First-principles data

According to PET-MAD-S 1.6+D3(BJ) (machine-learned potential), orthorhombic HfSnSi2O8 (Cmmm) has a mean atomic volume of 10 Å3/atom.

At the r²SCAN level, tetragonal TiRuO4 (P-421m) (+0.5% biaxial strain in the (100) plane) shows a c of 5.943 Å, a D_calc of 5.609 g/cm^3, an average nearest-neighbor distance of 1.933 Å, a shortest bond length from Ru to its first coordination sphere of 1.934 Å, a maximum distance from Ru to its first-shell neighbors of 2.023 Å and an out-of-plane strain normal to (100) of -0.722 %.

According to GGA-PBE, tetragonal Pb2NbSnO6 (P4/mmm) has a mean atomic volume of 14 Å3/atom.

At the SevenNet-0 (machine-learned potential) level, Mg3Na2P2S (P4/mmm) (-2.4% biaxial strain in the (001) plane) shows a mean atomic volume of 19 Å3/atom.

According to LDA, rhombohedral ScYO3 (R3c) (remark: doubtful) has an orientationally averaged effective hole mass (harmonic average) of 1.695 mₑ.

At the GFN1-xTB (tight binding) level, GaIn6P7 (R3m) shows a mean atomic volume of 26 Å3/atom.

According to MACE-MPA-0 (machine-learned potential), orthorhombic CoCuAl (Pmmm) has a wavenumber of the lowest-lying optical phonon at the Brillouin zone centre (negative if imaginary) of -106.6 cm^-1.

According to HSE06@PBE, a sheet of GeBrI has a calculated bandgap energy of 3.1 eV.

At the B3LYP level, tetragonal SnCSi6 (P-42m) (+0.75% uniaxial strain along [001]) (remark: doubtful: the k-points may have missed a band edge, or a crossing of bands) shows a calculated minimum direct band gap of 0.835 eV.

According to GGA-PBEsol, orthorhombic HfSnO4 (P21212) has a formation energy of -2.7 eV per atom.

According to GGA-PBE, tetragonal Al3NAs2 (I-4m2) (remark: without LO-TO splitting) has a highest phonon wavenumber at q = 0 (without LO–TO splitting) of 481 cm^-1.

At the GGA-PBE level, InGaAlP3 (P3m1) shows a D_calc of 3.722 g/cm^3, an average nearest-neighbor distance of 2.407 Å, a unit-cell parameter a of 3.998 Å, a c of 9.810 Å and an average P-site bond length (4 nearest neighbors) of 2.451 Å.